Simulation summary

[r2SCAN] orthorhombic BeSiO3 [Ibam], temperature: 300: lattice thermal conductivity along [001] at 300 K obtained by solving the BTE with r2SCAN force constants = 30.15 W/m-K, phonon thermal conductivity divided by linear expansion coefficient at 300 K from r2SCAN = 8.78 MW/m